Simulation summary

[hybrid DFT (HSE06)] CuK₄TlO₂S (P4/mmm): volume = 27.2 Å3/atom
[SevenNet-l3i5 (machine-learned potential)] Fe3CoMn2 (P4/mmm), at 5 GPa: volume = 10.7 Å3/atom